First-principles data

r²SCAN+rVV10 predicts that Fm-3m La (110) deposited on Pnma LaYO3 (100) (remark: this method failed a lab check: work of separation) has a work of separation of 1.43 J/m². r²SCAN+rVV10 gives Pm-3m FeNi3(100) on I222 Ag2BaSnS4(001) (remark: this method failed a lab check: work of separation) a work of separation of 2.37 J/m². r²SCAN+rVV10 predicts that P21/m Nb2Se3 (10-1) deposited on Fm-3m Cu (110), fit 3 has a work of separation of 1.31 J/m², a shortest distance across of 2.33 Å and a contact potential of 0.375 eV. r²SCAN+rVV10 predicts that P4mm BaTiO3 (110) deposited on Pna21 CdP2 (100) has a work of separation of 0.884 J/m², a shortest distance across of 2.21 Å and an interface dipole of -0.466 eV. r²SCAN+rVV10 predicts that Pnnm NiSb2(010) on F-43m SiC(110) (remark: this method failed a lab check: work of separation) has a work of separation of 2.08 J/m². r²SCAN+rVV10 predicts that the Cd (0001)–ZrSiO4 (101) interface (remark: this method failed a lab check: a work of adhesion's change between two substrates) has a work of separation of 0.790 J/m² and a work of adhesion (at most twice the metal's surface energy) of 0.787 J/m². r²SCAN+rVV10 gives R-3m As (0001) deposited on Pnma ZrPtGe (001) a work of separation of 1.33 J/m², a shortest distance across of 2.41 Å and a contact potential of -0.0514 eV. r²SCAN+rVV10 predicts that Pnma BiCuS2(100) on P-3m1 AgScSe2(10-14), fit 2 has a work of separation of 0.802 J/m², a shortest distance across of 2.46 Å and an interface dipole of -0.661 eV. r²SCAN+rVV10 predicts that F-43m ScNiSb(110) on F-43m ZnS(110) has a work of separation of 1.13 J/m², a shortest distance across of 2.28 Å and an interface dipole of -0.549 eV. r²SCAN+rVV10 predicts that Cm InGa3N4 (010) [wurtzite (11-20)] deposited on I41/amd TiO2 (112) has a work of separation of 1.96 J/m², a shortest distance across of 1.86 Å and an interface dipole of -1.21 eV. r²SCAN+rVV10 gives Pnma GeS (100) deposited on Pbcn AlTaO4 (001) a work of separation of 0.341 J/m², a shortest distance across of 2.92 Å and an interface dipole of 0.0631 eV. r²SCAN+rVV10 predicts that Pm-3n Nb3Pt(100) on Cmce Bi2TeO6(010) (remark: this method failed a lab check: work of separation) has a work of separation of 4.06 J/m².